First-principles data

Pt3Cu2 (R-3m), under 10 GPa pressure by HSE06 hybrid DFT → calculated E_gap 0.00 eV